{"compound": "t-HfO2 (100) slab in vacuum (P42/nmc, 8 cation layers)", "system": "indexed with a = 3.6 Å, b = 3.6 Å, c = 5.2 Å, O adatoms in a peroxo configuration, 3 per 37 Å² cell on each face", "method": "r²SCAN on r²SCAN+rVV10 geometries", "remark": "not checked against measurements; it may have no barrier to the lower form; rough, as the bare film leaves this phase; only metastable", "peroxide formation energy per added O, referenced to the clean slab and O2 (negative = exothermic) [eV]": 0.737}